Simulation summary

Task: estimate the HSE06 hybrid DFT result for Ge1 K4 P4 Si1 (space group I222, No. 23) (uniaxial strain ∥ [001]: -2%).
Answer: theoretical bandgap energy 1.85 eV

Task: estimate the rev-vdW-DF2 result for Cd1 Hg1 Mg1 Se4 Zn1 (space group I-4, No. 82).
Answer: theoretical bandgap energy 0.49 eV

Task: estimate the HSE06 hybrid DFT result for Pt1 Si1 Ti1 (space group F-43m, No. 216) (under 4 GPa).
Answer: theoretical bandgap energy 1.65 eV

Task: estimate the HSE06 hybrid DFT result for Al1 N2 Sc1 (space group P3m1, No. 156) (under 5 GPa).
Answer: theoretical bandgap energy 4.50 eV

Q: What does HSE06 hybrid DFT give for Mg3BN3 (space group P4/mmm) (+2.4% uniaxial strain along [110])?
A: The theoretical bandgap energy is 1.21 eV.

Task: estimate the HSE06 hybrid DFT result for Ba2 O6 Sn1 Ta1 (space group P4/mmm, No. 123) (uniaxial strain ∥ [110]: +1.5%).
Answer: theoretical bandgap energy 0.00 eV

Task: estimate the HSE06 hybrid DFT result for Cu2 Ir1 Zn1 (space group I4/mmm, No. 139).
Answer: theoretical bandgap energy 0.00 eV

Q: What does HSE06 hybrid DFT give for Ba4 Ge3 O10 (space group I4/mmm, No. 139) (uniaxial strain ∥ [110]: +1.5%)?
A: The theoretical bandgap energy is 2.01 eV.